InGaZnO4 in a low-density amorphous state at 5.53 g/cm³, O atom (bonded to 2 In and 1 Zn; 2.96 Å from the defect) at an O vacancy holding one H (charge -1; as H on metal; the missing O was bonded to 4 In; nearest metals In at 1.9 Å, In at 2.0 Å, In at 2.5 Å, In at 2.7 Å and Ga at 3.6 Å) / r2SCAN (remark: such values missed their lab check; a learned potential made the glass; metals trap two of the electrons, and in HSE06 such forms are almost never as stable as charge +1; includes a lasting rearrangement of the glass) / ¹⁷O C_Q 5.08 MHz / EFG asymmetry parameter η 0.48
gaseous SiMe(OEt)3, name: triethoxy(methyl)silane / ωB97M-V//ωB97X-D3(BJ) / positive-ion energy change on relaxing from the neutral's geometry -0.57 eV
α-quartz SiO2, Sn replacing Si paired with H in an interstitial position (Sn_Si–H_i), charge 0, spin 1/2, about C1 symmetry, nucleus: O with 1 Si at 1.60 Å and 1 Sn at 2.01 Å, 2.01 Å from the atom with the most spin / PBEsol on HSE06 geometries / isotropic ¹⁷O hyperfine constant A_iso -68.5 MHz / A_dip(¹⁷O) (A∥ = A_iso + 2A_dip) -21.9 MHz / oxygen-17 quadrupole coupling constant (QCC) -4.08 MHz / site spin magnetisation (Voronoi-cell integration) 0.137 electrons
IrO(CH2CHCH2)(ads) → Ir(CH2CHCH2)(ads) + O(ads) on the Ir(111) surface / optB88-vdW//rev-vdW-DF2 (remark: the same calculation in rev-vdW-DF2 missed its lab check) / activation energy (E_a) relative to the adsorbed reactant state 0.42 eV